- ferroelectric orthorhombic HfO2, nearest-neighbor Ta_Hf–Y_Hf pair, defect charge -1, electron spin 1/2, point symmetry ~C1: HSE06 (remark: the electron may be partly the host's own) total hafnium spin population 0.06 electrons, total oxygen spin population 0.23 electrons, total tantalum spin population 0.71 electrons, total yttrium spin population 0.00 electrons